compound & case & theory & outward normal displacement of Mg at t = 4.75 fs [Å] & outward normal displacement of Mg at t = 9.74 fs [Å] & outward normal displacement of Mg at t = 14.03 fs [Å] & outward normal displacement of Mg at t = 19.34 fs [Å] & outward normal displacement of Mg at t = 24.07 fs [Å] & outward normal displacement of Mg at t = 30.46 fs [Å] \\
\hline
fluorinated MgO(111), with 13.1 bridging F per nm² & recoil ejection of Mg from the surface, kick along the outward normal to the Mg atom, which has 3 Mg-O and 3 Mg-F bonds to the surface and lies 0.96 Å below the highest atom, 0.91 nm² cell at 0 K, one trajectory after a recoil of 16.58 eV & r2SCAN molecular dynamics & 0.54 & 1.08 & 1.53 & 2.06 & 2.51 & 3.04 \\